DFT results

When RbCuSb₂Se₄·H₂O in Pnma is calculated with r²SCAN shifted to the HSE06 gap, the refractive index along the a axis at 589 nm is 3.23, the refractive index at 589 nm for light polarized along b is 4.44 and the real part of the refractive index for E ∥ c at 589 nm is 3.81.